With r2SCAN, we obtain for ZrWGe$_2$Si$_2$ (C2, no. 5) a mean distance d$_{avg}$ of the 14 nearest atoms from the Zr site of 2.965 angstrom.